Formula	Symmetry	Method	Vacuum work function [eV]
Re$_2$RhB(041) slab	Cmcm	r²SCAN	4.98